Simulation summary

[r2SCAN+rVV10] Ti₂VAu in P4/mmm, #123, Cd_Au, 1 out of 8: near-Fermi-level density of states (DOS, window half-width ≈ 0.4 eV) = 1.112 states/eV per atom
[DFT-PBEsol] BaAgZn₂ in R3m, #160, (112̄0) surface plane, t_film = 9.0 Å: computed band-gap energy = 0.00 eV
[DFT-PBEsol] LaPdSi in P6₃/mmc, #194, Al_Si, 1 out of 8: near-Fermi-level density of states (DOS, window half-width ≈ 0.4 eV) = 0.803 states/eV per atom
[DFT-HSE06] ScNi₆P₄ in P6̄m2, #187, neutral V_P (6-fold site), pure-element reservoirs, 33-atom supercell (remark: doubtful: it includes the strain energy of another functional's geometry): formation energy = 1.65 eV
[BLYP] V₅S₄ in I4/m, #87, Sn_V (7-fold site), 1 out of 15: near-Fermi-level density of states (DOS, window half-width ≈ 0.4 eV) = 0.731 states/eV per atom
[DFT (LDA)] Ti₂IrSi₂ in P4/mbm, #127, (100) surface plane, t_film = 9.1 Å: electron work function = 4.42 eV
[DFT-HSE06] CsRb₂Na₁₅As₆ in P31m, #157 (remark: doubtful: it includes the strain energy of another functional's geometry): ΔH_mix relative to RbNa₅As₂ (P3m1) and CsNa₅As₂ (P3m1) = 1.983 meV per atom
[r2SCAN+rVV10] WReS₂Se₂ in Cm, #8, 2D sheet, layer count 2: fraction of incident light absorbed by the unsupported film at 589 nm = 8.423 %, fraction of incident light absorbed by the unsupported film at 193 nm = 25.49 %
[DFT-r2SCAN] chalcopyrite AgGaSe2 in I-42d, Lu substituting for Ag, 1 in 8: length of lattice vector a = 6.025 Å, c-axis length = 11.34 Å, mean dopant-site bond length (CN = 4) = 2.688 Å, ΔV/V (per-atom volumes) = 3.493 %
[DFT-r2SCAN] IrPt₂Sn₄ in R3̄m, #166, (101̄1) surface plane, t_film = 10.9 Å: electron work function = 4.38 eV
[r2SCAN+SOC] Nb2ZnAl3 in P63/mmc, (10-10) surface, 8.9 Å film: near-Fermi-level density of states (DOS, window half-width ≈ 0.2 eV) = 0.506 states/eV per atom
[DFT-r2SCAN] ordered Sn₀.₁Ge₀.₂Si₀.₇ in Imm2, #44, Co_Si (site 4 of 7), 1 out of 35: substitutional energy = 1.69 eV
[DFT-PBEsol] MgRh₄Ge₆ in I4̄2m, #121, (001) surface plane, t_film = 13.6 Å: E_surf = 1.44 J/m2
[DFT-r2SCAN] thortveitite-type scandium pyrogermanate in C2/m, #12, Sn_Ge, 1 out of 6: substitutional energy = 1.07 eV
[r2SCAN+D3(BJ)] Li₂ZnSi in P6₃/mmc, #194: near-Fermi-level density of states (DOS, window half-width ≈ 0.2 eV) = 0.082 states/eV per atom
[r2SCAN+D3(BJ)] MgZn₃SeTe₃ in Cm, #8: harmonic mean of the directional hole effective masses = 0.329 m_e